Zn₂HgTe₃ [#24]
functional: PET-OMat-S (machine-learned potential)
maximum zone-centre vibrational frequency of the computational cell: 177.8 cm^-1
mixing energy relative to ZnTe and HgTe in the P6422 structure: 11.63 meV/atom

BaAg2S2 [I41/amd]
functional: r²SCAN
min. optical phonon freq. at Γ (imag. as negative): 21.08 cm^-1
direction-averaged optical dielectric constant: 5.370
orientationally averaged refractive index in the long-wavelength limit: 2.317
optical anisotropy Δn (n_e − n_o): 0.031

Zn₂Ga₂Sn₂BiSb₅ [#5]
functional: r²SCAN
lattice parameter a: 6.318 Å
lattice constant b: 18.79 Å
unit-cell parameter c: 6.318 Å
density: 5.869 g/cm³
⟨d_NN⟩: 2.691 Å
cell angle beta (conventional cell): 90.37 °

TaNbCrRu [P4mm]
functional: DFT-LDA
remark: doubtful: it includes the strain energy of another functional's geometry
heat of formation: -0.19 eV atom⁻¹